Calculated properties

a mean-field microkinetic model on RPBE//rev-vdW-DF2 (worse than guessing on published processes) predicts that thermal ALD of Ir on Ir(211) from Ir(CH2CHCH2)3, then O2, then H2 (doses: 10 Pa for 2 s then 100 Pa for 10 s then 100 Pa for 10 s, with 5 s purges) (remark: this model missed its lab check; every site acts as a step edge in the model; the precursor already loosens a ligand as it lands; the model has no sink for the precursor's carbon, so any that stays limits growth; etching, with solid C favoured; that may be false, as this functional puts deposition too far uphill; etching may be this functional's error) has a net Ir growth per cycle (200 °C) of -7.0 atoms/nm².
a mean-field microkinetic model on RPBE//rev-vdW-DF2 (worse than guessing on published processes) predicts that thermal ALD of IrSi on Si-terminated IrSi(011) (axes b < a < c) from Ir(acac)3, then SiH3CH3 (doses: 10 Pa for 2 s then 100 Pa for 10 s, with 5 s purges, acac: acetylacetonate) (remark: this model missed its lab check; growth from the precursor alone may be false; the model has no sink for the precursor's carbon, so any that stays limits growth; no growth of IrSi; that may be false, as this functional puts deposition too far uphill) has a net Ir growth per cycle (400 °C) of 0.00 atoms/nm² and a net Si growth per cycle (400 °C) of 0.00 atoms/nm².